Computed values

* RuTi2Si2, (100) film, slab thickness of about 9 Å, indexed in the ordered cell, Ti atoms nearest the surface replaced with Ta: HSE06 density of states within about 0.2 eV of the Fermi level 0.318 states/eV per atom
* MgRhNiIn (F-43m), (110) surface, 6.6 Å film: vdW-DF3-opt1 density of states within about 0.2 eV of the Fermi level 0.444 states/eV per atom
* rhombohedral Mo7Ta (R-3m, #166), (10-10) surface, thickness t = 6.4 Å: HSE12s density of states within about 0.2 eV of the Fermi level 0.679 states/eV per atom
* Au2Ba3Ge4, (001) film, slab thickness of about 9 Å, indexed in the ordered cell, Ba atoms nearest the surface replaced with Sr: rev-vdW-DF2 density of states within about 0.2 eV of the Fermi level 0.622 states/eV per atom
* orthorhombic TeSe (P2_12_12_1, #19), (0 1 0) surface, thickness t = 13.1 Å: r2SCAN (remark: doubtful) density of states within about 0.2 eV of the Fermi level 0.262 states/eV per atom
* tetragonal Ni2PdCo (I-4m2, #119), (1 0 0) surface, thickness t = 8.9 Å: HSE06 (remark: doubtful: the cells may be in different spin or electronic states, so their differences needn't come from the stated change) density of states within about 0.2 eV of the Fermi level 0.273 states/eV per atom, spin polarisation near the Fermi level -12.87 %, largest spin moment on one atom 2.401 μB
* tetragonal Al2InIr3 (P4/mmm, #123), (1 1 0) surface, thickness t = 10.5 Å: MS1 density of states within about 0.2 eV of the Fermi level 0.438 states/eV per atom
* RhPtPd2Ga2, (110) film, about 7 Å thick (on the ordered crystal's own axes), with In for the outermost Ga: PBEsol density of states within about 0.2 eV of the Fermi level 0.663 states/eV per atom